DFT results

## Ba₂MgTe₂Cl₂ (I4/mmm)
PET-OMAD-S (machine-learned potential) results
energy of formation: -1.7 eV/atom

## TiTaHfAl₅ (P4/mmm)
AM05 results
energy of formation: -0.4 eV/atom

## Sb₃AlN₃P (P3m1)
HSE results
remark: doubtful: it includes the strain energy of another functional's geometry
energy of formation: 0.3 eV/atom

## ordered In₀.₅Ga₁.₅PBi (Amm2)
LDA results
energy of formation: 0.0 eV/atom

## YSc₂InN (P4/mmm)
PET-MAD-S 1.6 (machine-learned potential) results
energy of formation: -1.2 eV/atom

## RbSnInBr2Cl4 (C2)
r²SCAN results
energy of formation: -1.4 eV/atom

## NaYSeTe (R3m)
mBEEF results
energy of formation: -1.7 eV/atom

## Ga₇P₂Bi₂Sb₃ (R3m)
LDA results
remark: doubtful: it includes the strain energy of another functional's geometry
energy of formation: -0.1 eV/atom